With HSE06, we obtain for O vacancy with 2 added H atoms near the amorphous Hf0.5Zr0.5O2/amorphous SiO2 interface (a-Hf0.5Zr0.5O2 side of interface 1, d = 1.2 Å) (remark: one site in one model; a nearby site is lower; a lower state of another sort isn't counted; a lower structure may be missing; not checked against measurements) a binding energy of 2 H relative to free atoms (positive = bound), in charge state +2 before and after of 4.88 eV and an energy released on binding 2 free H atoms, for E_F at mid-gap of amorphous Hf0.5Zr0.5O2 of 4.88 eV.
Calculations on La dissolved in trigonal Ta2C (P-3m1, #164) (rich limits from the elemental reference phases or the onset of spontaneous vacancy formation, neglecting secondary compound phases) with optB86b-vdW on r2SCAN geometries (remark: the same calculation in r2SCAN missed its lab check) yield a Ta-rich equilibrium activation enthalpy of diffusion via V_Ta, with its most stable site as the zero of energy of 7.50 eV and an activation energy for Ta-vacancy-mediated diffusion at equilibrium under C-rich conditions, referenced to the most stable site of 6.51 eV.
With BEEF-vdW on rescaled rev-vdW-DF2 geometries, we obtain for the O/Ru(10-11) adlayer (15.1 O atoms per nm²) (remark: the same calculation in rev-vdW-DF2 missed its lab check on pure metals) a ⟨E_ads⟩ per O, reference H2O(g) − H2(g), negative if exothermic of 0.50 eV.
Calculations on the reaction SiH2Cl2(g) → SiHCl2* + H* (dissociative adsorption; SiHCl2 goes to the B atom and H to the Ge atom) at the two atoms of one dimer (bare Ge and bare B) on clean Ge(001)-2×1 (2.56 nm² cell) with HSE06-D3(BJ)//r2SCAN+rVV10 (remark: r2SCAN+rVV10 missed its lab check on barriers; a higher saddle may lie on the way; one fragment hasn't reached its own site; the saddle covers only a later part of the step) yield an E_a (relative to the path's starting point) of 0.34 eV and an E_TS relative to separated reactants of -0.73 eV.